First-principles data

Task: estimate the r²SCAN+rVV10 result for SrPdF4 [I4/mcm].
Answer: shear elastic modulus 24 GPa and modulus of elasticity 65 GPa

Q: What does r2SCAN meta-GGA give for the La3PtSn3(20-1) surface [C2/m]?
A: The surface energy σ is 0.65 J m-2.

Task: estimate the r2SCAN meta-GGA result for the (111) surface of half-Heusler ScNiSb [F-43m] (no spin) (remark: may be polar).
Answer: surface energy σ 1.75 J m-2

Q: What does the study of a defect (r²SCAN, against HSE06's band edges) give for a Sn_P center in chalcopyrite-type ZnGeP2?
A: The defect formation energy at mid-gap under the most favorable growth conditions is 1.52 eV.

Task: estimate the an optimally tuned hybrid with spin-orbit coupling result for Mg3MoO6 [R3].
Answer: calculated band gap 4.56 eV

Q: What does HSE06, as a correction to r²SCAN+rVV10 give for the PbFCl-type LaSF(001) surface?
A: The HSE06 ionisation potential (IP) is 6.99 eV and the EA (HSE06) is 4.60 eV.

Q: What does r2SCAN meta-GGA give for the LaScSi(001) surface [I4/mmm]?
A: The surface energy σ is 0.62 J m-2.

Task: estimate the r²SCAN, from the optical spectrum result for Cu4Ge [I4/m] (wavelength: 633, thickness: 10).
Answer: plasma frequency of the Drude term 7.25 eV

Task: estimate the HSE06 with spin-orbit coupling where it matters, at 300 K result for stannite CuZn2InS4 [I-42m].
Answer: HSE06 hole DOS mass 1.64 m₀

Q: What does r²SCAN+rVV10 give for Cu2CdSiS4 [Pc]?
A: The E_f is -0.63 eV/atom.

Task: estimate the r²SCAN+rVV10 result for Y4SnN3 [P63/mmc].
Answer: E_f -1.72 eV/atom

Q: What does HSE06 hybrid DFT give for AgHgS [C2/m]?
A: The calculated band gap is 2.29 eV.